Crystal & Symmetry & Theory & DOS near E_F (about ±0.2 eV) [states/eV per atom] \\
\hline
monoclinic molybdenum(III) sulfide & P2₁/m, No. 11 & PBE & 0.444 \\